Simulation summary

La2Pd4In3Si (space group P-4m2) | r²SCAN+SOC | E_form: -0.7 eV/atom